Ni2In3Sn (space group Pn-3m) | LDA | highest zone-centre vibration of the computed cell 208.7 cm⁻¹
Al1 Ga3 O10 Si2 (space group Cm) | r2SCAN | highest zone-centre vibration of the computed cell 949.5 cm⁻¹ | energy of mixing from Al2SiO5 and Ga2SiO5 in the Cmcm structure 4.632 meV/atom
Mg3 N1 Zn1 (space group Pm-3m) | HSE06 | highest zone-centre vibration of the computed cell 493.5 cm⁻¹ | Poisson's ratio (Hill average) 0.226 | longitudinal speed of sound in a polycrystal 6.620 km/s | transverse speed of sound in a polycrystal 3.940 km/s | elastic Debye temperature 520.3 K
Fe1 K1 O4 Rb1 Tl1 (space group I-4) | PBEsol (remark: not the ground state; doubtful: two programs disagree under PBEsol) | highest zone-centre vibration of the computed cell 562.0 cm⁻¹
calcite-type scandium borate (space group R-3c) | PBEsol | highest zone-centre vibration of the computed cell 1220 cm⁻¹
S4 Ti1 V1 (space group I41md) | MACE-MPA-0 (machine-learned potential) | highest zone-centre vibration of the computed cell 362.9 cm⁻¹
Ca1 Mg1 O6 Ti2 (space group Pmn21) | MACE-MPA-0 (machine-learned potential) | highest zone-centre vibration of the computed cell 789.8 cm⁻¹
Ca2 O3 S3 Ti2 (space group Fmm2) | MACE-MPA-0 (machine-learned potential) | highest zone-centre vibration of the computed cell 715.0 cm⁻¹